Simulation summary

| Compound | System | Functional | Remark | Result |
|---|---|---|---|---|
| the aqueous oxidation of the Si-Si bond of Si(OH)-Si under the dimer of a nine-atom cage cut from Si(100) and capped with H (a cluster model of silicon) by H2O2 | 3 further explicit waters, etchant at 1 mol/L, multistep oxidation | PBE0-D3(BJ)/SMD//B3LYP-D4 | this method missed its lab check | Gibbs energy barrier at 25 °C (largest rise from the reactants or any minimum reached first) 77.6 kJ/mol; log10 of the Eyring rate per bond in s⁻¹ (25 °C, 1 mol/L of etchant) -0.8 |
| aqueous Ge-Si scission with HF₂⁻ as the etching species (GeH(GeH₃)₂-SiH₃ cluster for SiGe) | explicit solvation by 3 extra waters, 1 molar etchant, direct channel, not via an adduct | ωB97M-V/C-PCM//B3LYP-D4 | this method missed its lab check; ωB97M-V's barriers for Ge and SiGe are far above those from measured etch rates | Gibbs energy barrier at 25 °C (largest rise from the reactants or any minimum reached first) 182.0 kJ/mol; log10 of the Eyring rate per bond in s⁻¹ (25 °C, 1 mol/L of etchant) -19.1 |
| Zr–O bond cleavage in ZrF₃-OZr(OH)₃ (a cluster model of ZrO₂) by HCl in aqueous solution | pathway with the new ligand coordinating to the metal first, 3 additional explicit waters, preformed etchant complex at 1 mol/L | ωB97M-V/C-PCM//B3LYP-D4 | this method missed its lab check; the metal has fewer neighbors than in many solids, so may react far more easily than its film; the metal may hold too few waters; ωB97M-V's barriers on metals are below measured ones; forms with a further bridge, which can be much lower, were left out | Gibbs energy barrier at 25 °C (largest rise from the reactants or any minimum reached first, even off the path) 82.8 kJ/mol; log10 of the Eyring rate per bond in s⁻¹ (25 °C, 1 mol/L of preassociated etchant) -1.7 |
| hydrolytic Si–F scission in Si(OH)₂F-F by H₃O⁺ under acidic aqueous conditions | 3 added explicit waters, c(etchant) = 1 mol/L, associative path instead of the lowest path located | ωB97M-V/C-PCM//B3LYP-D4 | this method missed its lab check; probably too high, as the hydronium must stay beside the bond | Gibbs energy barrier at 25 °C (largest rise from the reactants or any minimum reached first) 106.2 kJ/mol |
| oxidation of the Ge–Si bond in the SiGe cluster model GeH₂(SiH₃)-SiH₃ by H₂SO₅ in aqueous solution | 3 extra explicit H2O, preassociated etchant at 1 mol/L, concerted oxidation | r2SCAN-D4/SMD//B3LYP-D4 | this method missed its lab check; ωB97M-V's barriers for Ge and SiGe are far above those from measured etch rates | Gibbs energy barrier at 25 °C (largest rise from the reactants or any minimum reached first) 78.2 kJ/mol; log10 of the Eyring rate per bond in s⁻¹ (25 °C, 1 mol/L of preassociated etchant) -0.9 |
| the aqueous cleavage of the Si-O bond of SiH2(OSiH3)-OSiH3 (a cluster model of hydrogen silsesquioxane) by F⁻ | 3 further explicit waters, etchant at 1 mol/L, associative path | PBE0-D3(BJ)/SMD//B3LYP-D4 | this method missed its lab check; rough, as its top isn't a saddle | Gibbs energy barrier at 25 °C (largest rise from the reactants or any minimum reached first) 122.6 kJ/mol; log10 of the Eyring rate per bond in s⁻¹ (25 °C, 1 mol/L of etchant) -8.7 |
| aqueous B(OH)₂-NHSiH₃ + F⁻ reaction (B–N cleavage, SiBN cluster model) | 1 M etchant, 3 more waters treated explicitly, associative channel | ωB97M-V/C-PCM//B3LYP-D4 | this method missed its lab check | Gibbs energy barrier at 25 °C (largest rise from the reactants or any minimum reached first) 75.4 kJ/mol; log10 of the Eyring rate per bond in s⁻¹ (25 °C, 1 mol/L of etchant) -0.4 |
| Zr–O bond cleavage in Zr(OH)₂F-OZr(OH)₃ (a cluster model of ZrO₂) by HF in aqueous solution | 3 further explicit waters, etchant at 1 mol/L, a second alternative to the lowest path found, a path on which the metal first binds the new group | ωB97M-V/SMD//B3LYP-D4 | this method missed its lab check; the metal has fewer neighbors than in many solids, so may react far more easily than its film; the metal may hold too few waters; ωB97M-V's barriers on metals are below measured ones; forms with a further bridge, which can be much lower, were left out | Gibbs energy barrier at 25 °C (largest rise from the reactants or any minimum reached first) 50.5 kJ/mol |